Computed values

YCr3FeC in P6/mmm, no. 191 / PBE / lattice constant a 5.093 Å / unit-cell parameter c 6.936 Å
ordered W0.5Mo0.5 in Cmmm, no. 65, +1.5% biaxial strain in the (010) plane / PET-OMAD-S (machine-learned potential) / V/N 15.8 Å³ per atom